First-principles data

Q: What does DFT (PBEsol) give for the band of the Si-O stretch of OH bonded to Si (mixed with the motion of the slab's own bonds; the lower in wavenumber of 2 such; 2 modes per cell) at the reacting site after the step O-H* + SiMe3(NC4H8) → O-SiMe2(NC4H8)* + CH4 on (101)-oriented alpha-cristobalite SiO2 with 4.9 Q3 Si-OH surface sites per nm² (1.6 nm² cell) (remark: such values missed their lab check in r2SCAN+rVV10; the product may have lower forms)?
A: The harmonic vibrational frequency (intensity-weighted average) is 896 cm^-1.